DFT results

Calculations on the neutral point defect V_As in Al3PAsSb in P3m1, No. 156 (periodic cell with 24 atoms) with PBEsol (remark: doubtful) yield a total spin magnetic moment of the cell of 0.333 μB and a maximum atom-resolved spin moment of 0.023 μB.
Calculations on the point defect Ge_N (next to 3 V) in Sb3V3N8 in R3, No. 146 (substitution level 1/16) with PBE yield a total spin magnetic moment of the cell of 0.925 μB and a maximum atom-resolved spin moment of 0.180 μB.
Calculations on a neutral In-on-P antisite (site 3 of 5) in InGa3AlP5 in R3m (40-atom cell) with r2SCAN (remark: doubtful) yield a total spin magnetic moment of the cell of 0.222 μB and a maximum atom-resolved spin moment of 0.018 μB.
Calculations on the neutral point defect V_N in ordered Ga0.25Al0.75N in P-43m, No. 215 (periodic cell with 32 atoms) with PBEsol yield a total spin magnetic moment of the cell of 0.993 μB and a maximum atom-resolved spin moment of 0.155 μB.
Calculations on the point defect Ag_Zn in ZnSiN2 (zinc silicon nitride) in P3m1, No. 156 (doped with 11.1% silver) with PBE+D3+U (remark: doubtful: the moment doesn't fit the electron count, so bands are partly filled on this k-mesh) yield a total spin magnetic moment of the cell of 0.780 μB and a maximum atom-resolved spin moment of 0.101 μB.
With r2SCAN, we obtain for the neutral point defect V_S (site 2 of 3) in SnTiS3Se in P3m1, No. 156 (+1.6% biaxial strain in the (0001) plane, 24-atom supercell) a total spin magnetic moment of the cell of 2 μB and a maximum atom-resolved spin moment of 0.568 μB.
With PBE, we obtain for the point defect Ba_Rb in RbCl (rubidium chloride) in R-3m, No. 166 (12.5% Ba doping, +1% biaxial strain in the (111) plane) (remark: doubtful: the moment doesn't fit the electron count, so bands are partly filled on this k-mesh) a total spin magnetic moment of the cell of 0.678 μB and a maximum atom-resolved spin moment of 0.071 μB.
With HSEsol, we obtain for a neutral Ge vacancy in HfGeO4 in Cmmm (48-atom cell) (remark: doubtful) a total spin magnetic moment of the cell of 4 μB.